Simulation summary

monoclinic C6H6CaCl2N2O (space group Pc) | r2SCAN+rVV10 | carbon 2p occupation number per atom 2.7 | occupied C 2p band centre relative to the VBM -4.36 eV | oxygen 2p occupation number per atom 4.8 | occupied O 2p band centre relative to the VBM -2.43 eV | nitrogen 2p occupation number per atom 3.9 | occupied N 2p band centre relative to the VBM -4.05 eV